DFT results

With GGA-PBEsol, we obtain for TaCo4Al5 (P4/mmm) (+0.5% biaxial strain in the (001) plane) an average volume per atom of 12 Å³/atom.